Calculated properties

(101) Tl2SeCl2Br4 surface in I4/m, 5.8 Å thick film by GGA-PBEsol -> ionization energy 6.64 eV
SrCuGe in P-6m2, Fe substituting for Cu, 1 in 8 by DFT-LDA -> spin polarisation near the Fermi level -5.93 %, net spin moment of the cell 2.418 μB, largest spin moment on one atom 2.187 μB
PtAg4 in R-3m, gold on the silver site (Au_Ag) (next to 12 Ag), site fraction 1/28 by GGA-PBEsol -> density of states within about 0.4 eV of the Fermi level 0.324 states/eV per atom
(110) VPd3Cu2 surface in P4/mmm, 11.6 Å thick film by r2SCAN+SOC -> work function 4.75 eV
RaPdO2 in Cmcm by r2SCANh -> theoretical widest gap near the Fermi level 1.916 eV, theoretical gap between filled and empty levels 1.916 eV
TiAl3-type VPt3, zirconium on the platinum site (Zr_Pt) (site 2 of 2), site fraction 1/27 by r2SCAN+D3(BJ)-ATM -> substitution energy -1.39 eV
FeCu2Co2Pt4 in Cm by r2SCAN meta-GGA -> density of states within about 0.4 eV of the Fermi level 0.608 states/eV per atom, spin polarisation near the Fermi level -49.06 %, largest spin moment on one atom 3.261 μB, energy of mixing from Fe3Co2Pt4 and Cu3Co2Pt4 in the C2/m structure 9.846 meV/atom
Zr3TiSb2As2 in P3m1, neutral antimony on the titanium site (Sb_Ti), 32-atom supercell, elemental reference states by PET-MAD-S 1.6 (machine-learned potential) -> formation energy 3.58 eV
In2SnGeTe4 in P2/m, neutral tin on the germanium site (Sn_Ge), 32-atom supercell, elemental reference states by HSE06 hybrid DFT (remark: doubtful: it includes the strain energy of another functional's geometry) -> formation energy -0.51 eV
tristrontium aluminate (Sr3Al2O6) in I4/mmm, (101) surface plane, 7.4 Å thick film by HSE06 hybrid DFT -> electron affinity 1.74 eV
Y4Se3S in Pm-3m, lanthanum on the yttrium site (La_Y) (next to 6 Se), site fraction 1/16 by optB88-vdW (remark: doubtful: the average over energy may be far from the value at the Fermi level itself, and can even change the other way) -> density of states within about 0.4 eV of the Fermi level 0.510 states/eV per atom
Cd2OSe in Cmc21, (100) surface, 5.6 Å film by r2SCAN meta-GGA -> surface energy 0.64 J/m2
A15 Nb3Al in Pm-3n by r2SCAN meta-GGA -> density of states within about 0.4 eV of the Fermi level 1.224 states/eV per atom
NbCo4Ag in F-43m by GGA-PBEsol -> density of states within about 0.4 eV of the Fermi level 1.301 states/eV per atom, spin polarisation near the Fermi level -48.27 %, largest spin moment on one atom 0.835 μB, magnetocrystalline anisotropy (positive for an easy axis) 0.000 meV/atom, magnetocrystalline anisotropy per volume (positive for an easy axis) 0.000 MJ/m³, orbital moment of the most magnetic element 0.058 μB
(010) La3Al2Sn2 surface in Immm, 6.8 Å thick film by HSE06 hybrid DFT -> theoretical band gap 0.00 eV
Ti4Nb4Rh in I4/mmm by HISS -> density of states within about 0.2 eV of the Fermi level 1.067 states/eV per atom
Sr4Cr3O10 in I4/mmm, N substituting for O (site 2 of 4), 5% N by r2SCAN meta-GGA (remark: not the ground state) -> lattice constant a 3.817 Å, lattice constant c 27.85 Å, mean distance from the doped site to its 2 nearest neighbours 1.828 Å, change in volume per atom 0.764 %
LaPt3B in P4mm by r2SCAN meta-GGA -> density of states within about 0.4 eV of the Fermi level 0.166 states/eV per atom
Hf2MoIn in P4/mmm by PET-OMAD-S (machine-learned potential) -> bulk modulus 119 GPa
AlGaP2S6Se2 in P1 by WC (remark: doubtful: it includes the strain energy of another functional's geometry) -> energy of mixing from AlPS3Se and GaPS3Se in the P1 structure 0.123 meV/atom
LiSr4Ta3O12 in Im-3m by MACE-MPA-0 (machine-learned potential) -> volume 13.4 Å³/atom
Mn5FeC2 in Pmn2_1 by MACE-MPA-0 (machine-learned potential) -> shear modulus (Hill average) 110.8 GPa, Young's modulus (Hill average) 285.4 GPa, highest zone-centre vibration of the computed cell 587.2 cm⁻¹, energy of mixing from Mn3C and Fe3C in the Pnma structure 12.23 meV/atom, Poisson's ratio (Hill average) 0.288, longitudinal speed of sound in a polycrystal 6.783 km/s
(100) YbRu2Si2 surface in I4/mmm, 6.2 Å thick film by GGA-PBEsol -> surface energy 2.27 J/m2
cinnabar-type CdTe in P3121, Al substituting for Cd, 1 in 12 by HSE06 hybrid DFT -> theoretical widest gap near the Fermi level 0.752 eV, theoretical gap between filled and empty levels 0.000 eV; vs lab value: undoped CdTe (cubic, F-43m): band gap = 1.45 eV